Computed values

When the reaction Si-N + NH3 → Si-NH2 + H-N of one molecule with one Si-N bond in amorphous Si4O5N2 (at one 1.76 Å bond picked as typical, with the attacked Si bonded to 3 O and 1 N, and the leaving N to 3 Si at angles of 111° and 119° to the bond) is calculated with r2SCAN on r2SCAN+rVV10 geometries (remark: the same calculation in r2SCAN+rVV10 missed its lab check on reaction energies; a learned potential made the glass), the ΔrE relative to the infinitely separated molecule and glass, negative if exoergic is 1.83 eV. When the reaction AlH2(N(CH3)3)* → AlH(N(CH3)3)* + H* on Rh(111) is calculated with RPBE//rev-vdW-DF2 (remark: this method puts whole depositions too far uphill), the ΔE_rxn (species adsorbed separately) is -0.08 eV. When the etch step *Hf + *NH2 + HI(g) → *Hf-I + NH3(g) (HI turning NH2 into NH3) on aminated monoclinic HfO2(001) with bridging NH2 and OH densities of 3.8 and 3.8 nm⁻² (A = 1.06 nm² per surface cell) is calculated with r2SCAN+rVV10 (remark: not checked against measurements; the surface is metastable, as it has a lower form), the energy change of reaction, separated reactants to products after desorption is -0.21 eV, the minimum ΔE_rxn over the sites sampled (separated reactants → separated products) is -0.38 eV and the reaction energy before product desorption, relative to the separated reactants is -1.44 eV. We ran rev-vdW-DF2 on the reaction Si2H6* → 2 SiH3* on Cu(111) (remark: not checked against measurements; an adsorbate has partly split) and found that its ΔE_rxn (species adsorbed separately) is -0.20 eV. We ran r2SCAN+rVV10//rev-vdW-DF2 on surface decomposition of SiH3* to SiH2* + H* on the Si termination of NiSi2(111) (remark: not checked against measurements) and found that its ΔE_rxn (species adsorbed separately) is -0.04 eV. We ran rev-vdW-DF2 on the reaction Ru(cyclo[C(CH(CH3)2)CHCHC(CH2)CHCH])(tmm)* → Ru(tmm)* + cyclo[C(CH(CH3)2)CHCHC(CH2)CHCH]* on Ru(0001) (tmm: trimethylenemethane) (remark: this method puts whole depositions too far uphill) and found that its ΔE_rxn (species adsorbed separately) is -0.28 eV. When the reaction Ru(tmm)(CO)3 → Ru(tmm)(CO)2* + CO (Ru(tmm)(CO)3 = tricarbonyl(trimethylenemethane)ruthenium) at a full inhibitor layer of aniline (bound by aniline + OH* → C6H6N* + H2O; 2.3 per nm²) on hydroxylated m-ZrO2(-111) slab carrying 4.5 bridging OH per nm² (slab cell with a surface area of 1.33 nm²) is calculated with ωB97M-V//r2SCAN+rVV10 (remark: not checked against measurements; other bonds change too), the ΔEr for non-interacting reactants going to non-interacting products is 0.21 eV. When the reaction CH3NC(CH3)NC* + O* → CH2NC(CH3)NC* + OH* on the Ni(111) surface is calculated with optB88-vdW//rev-vdW-DF2 (remark: not checked against measurements), the ΔE_rxn (species adsorbed separately) is 0.32 eV.